| compound | symmetry | functional | shear modulus (Hill average) [GPa] | Young's modulus (Hill average) [GPa] | elastic constant C11 [GPa] | elastic constant C12 [GPa] | elastic constant C13 [GPa] | elastic constant C33 [GPa] |
|---|---|---|---|---|---|---|---|---|
| SrCd3Ga | I4mm | MACE-MPA-0 (machine-learned potential) | 16.84 | 43.90 | 53.18 | 22.44 | 31.75 | 60.02 |
| HfAu2 | I4/mmm | PET-OMAD-S (machine-learned potential) | 36.16 | 101.0 | 177.7 | 172.3 | 125.7 | 284.3 |